Computed values

RPBE//rev-vdW-DF2 gives the reaction Rh(C2H4)2(acac)* → Rh(C2H4)2* + acac* on Rh(111) precovered with 15.9 Zn per nm² (1.57 nm² cell, acac: acetylacetonate) (remark: DFT didn't follow the whole path; the reactant is unbound in this method, so this means little) an activation energy from the adsorbed reactant of 1.81 eV.